Simulation summary

transition-state theory on HSE06-D3(BJ)//r²SCAN+rVV10 predicts that the reaction O-H* + AlMe2(OiPr) → O-AlMe(OiPr)* + CH4 (AlMe2(OiPr) = isopropoxodimethylaluminium) at a full inhibitor layer of (dimethylamino)trimethylsilane (bound by SiMe3(NMe2) + H* → SiC3H9* + C2H7N; 2.8 per nm²) on amorphous SiO₂ surface bearing 4.1 OH groups per nm² (in-plane cell area 1.45 nm², pressure of the gas 10 Pa) (remark: not checked against measurements; one patch of a glass that a learned potential made; the slab has a lower form; with estimated vibrations) has a log₁₀ of the net reaction rate per surface site (s⁻¹) at 150 °C, side reactions ignored of -8.5, a log₁₀ of the net reaction rate per surface site (s⁻¹) at 250 °C, side reactions ignored of -7.7 and a log₁₀ of the net reaction rate per surface site (s⁻¹) at 350 °C, side reactions ignored of -7.1.